(SeOCl₂)₂(Cl₂) in P1̄, no. 2 by r2SCAN+D4 → net magnetization 0.00 Bohr magnetons per atom
MnFeAs in Pnma, no. 62 by PBE → net magnetization 1.26 Bohr magnetons per atom
Cs₂Li₅Zn₂Cl₁₁ in C2, no. 5 by r2SCAN → net magnetization 0.00 Bohr magnetons per atom
LiYBe₂F₈ in I4̄m2, no. 119 by the Bethe-Salpeter equation (on r2SCAN's bands) → lowest singlet exciton binding energy from the Bethe–Salpeter equation 2.712 eV, E(first bright exciton) − E(S1) 154 meV, total oscillator strength density of the lowest-lying bright exciton 0.28 per nm³, first bright exciton's oscillator strength in its most strongly absorbed polarisation 0.4 per nm³, ΔEST 182.0 meV
Tl₃ScF₆ in Fm3̄m, no. 225 by DD-r2SCANH with spin-orbit coupling → excess of the smallest direct bandgap over the fundamental bandgap at the DD-r2SCANH level 0.37 eV
KIOF₄ in P1, no. 1 by DD-r2SCANH with spin-orbit coupling → calculated VBM–CBM gap 9.48 eV
LaOSe in Cmce, no. 64 by HSE06+D3 → ΔEf -2.83 eV atom⁻¹
Ra2PaTiO6 in Fm-3m by r2SCAN → ΔEf -3.40 eV atom⁻¹
LiV4O5 in P-1 by r2SCAN → ΔEf -2.37 eV atom⁻¹
Sr₃Cu₂Zn₂P₄ in P3̄m1, no. 164 by HSE06 → calculated lowest direct bandgap 0.96 eV
Ag3PO4 in R3c by HSE06 → calculated lowest direct bandgap 2.11 eV
Cs₃Cu₂Br₂Cl₃ in R32, no. 155 by r2SCAN+rVV10 → crystal density 4.12 g/cc, signed distance to the hull of all other phases (positive above) 74 meV atom⁻¹, energy of cohesion 3.24 eV atom⁻¹
LiSr₂ReO₆ in I4/m, no. 87 by PBE → volume per atom 12.6 Å3/atom
Li₂GaAlSe₄ in I4̄, no. 82 by HSEsol → volume per atom 22.9 Å3/atom
Na4Cu4Se3S in P4mm by r2SCAN → calculated lowest direct bandgap 0.68 eV
Y₃CrO₆ in R3, no. 146 by r2SCAN+U → ΔEf -3.48 eV atom⁻¹